DFT results

compound & symmetry & system & method & remark & result \\
\hline
bare Cu(111) surface relative to amorphous Al$_2$O$_3$ with 7.2 OH nm⁻² & - & initial uptake of isopropoxodimethylaluminium after the inhibitor acetic acid (100 Pa; a full layer wherever it stays), precursor gas at 10 Pa & transition-state theory on optB88-vdW//r2SCAN+rVV10 (no better than guessing on published processes) & r2SCAN+rVV10 missed its lab check on sticking probabilities; first steps on ideal surfaces, not a film's selectivity; one patch of a glass that a learned potential made; the limits are for a further step that takes 1 s or no time; the slab has a lower form; this approach missed its lab check on selectivity; uptake on Al2O3 may be too low; uptake on Cu(111) is rough & minimum log10 ratio of the uptake rate on Cu(111) to that on Al$_2$O$_3$ at 150 °C 15.3; maximum log10 ratio of uptake rates, Cu(111) over Al$_2$O$_3$, at 150 °C (upper bound) 16.4 \\
wurtzite AlN & P63mc & Ru on Al's site, charge +1, no free-carrier scattering, 1e20 defects/cm³, averaged over directions & HSE06 (partly with r2SCAN force constants) + T-matrix and Boltzmann transport & the same calculation in r2SCAN missed its lab check on dopants that give free carriers; the defect's scattering is probably a little low; from a small supercell, whose images affect the defect strongly & lattice contribution to thermal conductivity at 300 K including boundary scattering with L$_b$ = 20 nm 28.9 W/m-K; lattice contribution to thermal conductivity at 300 K including boundary scattering with L$_b$ = 100 nm 58.5 W/m-K; lattice contribution to thermal conductivity at 300 K including boundary scattering with L$_b$ = 1000 nm 88.2 W/m-K \\
Ir(111) surface carrying 23.6 adsorbed fluorine atoms per nm², with no termination before adsorption & - & 0.76 nm² slab cell & r2SCAN+rVV10 & a rebuilt layer, which a real surface needn't reach; from a provisional projection & ⟨ICOHP⟩ of F–Ir bonds, added F bound to 1 Ir -4.74 eV; ⟨ICOBI⟩(F–Ir), added F, CN_Ir = 1 0.60 \\
aqueous cleavage of the Si-O bond of Si((CH2)3NH2)(OH)2-OSiH3 (a cluster model of a low-k film or a silane's monolayer) by F⁻ & - & 3 added explicit waters, c(etchant) = 1 mol/L, along the associative path & ωB97M-V/SMD//B3LYP-D4 & this method missed its lab check & maximum Gibbs energy rise from the reactants or any minimum to a later transition state at 25 °C 70.4 kJ/mol; base-10 logarithm of the per-bond Eyring rate in s⁻¹ at 25 °C and an etchant concentration of 1 mol L⁻¹ 0.5; log10 k$_{Eyring}$ (second order, per bond, k in L mol⁻¹ s⁻¹, dilute limit, 25 °C) 0.5 \\